α-cristobalite SiO2(101) with a single-silanol surface concentration of 4.9 × 10¹⁴ cm⁻², reaction O-Ge(OMe)3* + Te(SiMe3)2 → O-Ge(OMe)2(Te(SiMe3))* + SiMe3(OMe) (ligand swap with a co-reactant; following O-H* + Ge(OMe)4 → O-Ge(OMe)3* + MeOH; the grafted Ge is bonded to one O of the surface), periodic cell with a 1.63 nm² cross section; HSE06-D3(BJ)//r²SCAN+rVV10 (remark: not checked against measurements); adsorption energy E_ads of the reactant (negative = exothermic): -0.99 eV; energy of reaction ΔEr (reactants and products both separated): -1.13 eV; reaction energy from separated reactants to separated products at the most favorable site found: -1.23 eV; reaction energy from isolated reactants to adsorbed products (before desorption): -1.70 eV; desorption energy of the gas-phase product: 0.57 eV